Simulation summary

When braunite Mn7O12Si is calculated with revTPSS, the calculated smallest direct gap is 0.21 eV.